[r²SCAN] BaSrAuGe3 (space group Fmmm, orthorhombic), (011)-oriented surface: work function = 2.48 eV
[r2SCAN+rVV10] TbGaI (space group P-3m1, trigonal), (0001)-oriented surface: work function = 4.23 eV
[r2SCAN+rVV10] Ag3Sn4Se8 (space group C2/m, monoclinic), (100)-oriented surface: work function = 4.90 eV
[r²SCAN] Hf5Ge3 (space group P63/mcm, hexagonal), (10-12)-oriented surface: work function = 3.96 eV
[r²SCAN] Zr4SiC2 (space group Cmcm, orthorhombic), (023)-oriented surface: work function = 3.52 eV
[r²SCAN] Ru2MoAl (space group Fm-3m, cubic), (211)-oriented surface: work function = 4.24 eV
[r²SCAN] Ta8Mn (space group I4/mmm, tetragonal), (110)-oriented surface: work function = 4.79 eV
[r2SCAN+rVV10] SrLa3Te4 (space group Cmmm, orthorhombic), (201)-oriented surface: work function = 2.80 eV
[r²SCAN] beta-Ti, (100)-oriented surface: work function = 3.23 eV; vs lab value: Ti (β, Im-3m): work function = 3.65 eV
[r²SCAN] Ti8W2Os (space group C2/m), (11-1) surface: work function = 3.17 eV
[r²SCAN] Dy2Ta3Ge4 (space group Pnma, orthorhombic), (011)-oriented surface: work function = 3.68 eV
[RPBE] Pd5B2 (space group C2/c, monoclinic), (310)-oriented surface: work function = 4.70 eV
[r2SCAN+rVV10] La2Sc3Ga4 (space group P21/c, monoclinic), (031)-oriented surface: work function = 3.44 eV
[r²SCAN] IrZnIn (space group Pnma, orthorhombic), (101)-oriented surface: work function = 4.13 eV
[r²SCAN] MnPd3Cu4 (space group Immm, orthorhombic), (010)-oriented surface: work function = 4.55 eV
[r²SCAN] Ba9In4 (space group I4/m), (310) surface: work function = 2.20 eV
[r2SCAN+rVV10] Hf2N (space group P42/mnm, tetragonal), (101)-oriented surface: work function = 3.40 eV
[r²SCAN] CsCl-type ScPt, (221)-oriented surface: work function = 3.38 eV
[r²SCAN] ZrPd6Tl (space group P4/mmm, tetragonal), (113)-oriented surface: work function = 4.42 eV
[r²SCAN] B2 LiTl, (210)-oriented surface: work function = 3.41 eV
[r²SCAN] Ni3GaSn2 (space group P6/mmm, hexagonal), (20-21)-oriented surface, ISPIN = 1: work function = 4.65 eV
[r²SCAN] Ca2Rh3Si5 (space group Ibam, orthorhombic), (011)-oriented surface: work function = 3.94 eV
[r²SCAN] Lu2IrIn (space group Fm-3m, cubic), (331)-oriented surface: work function = 3.80 eV
[r²SCAN] Ni2Pt3 (space group I4/mmm, tetragonal), (105)-oriented surface: work function = 5.12 eV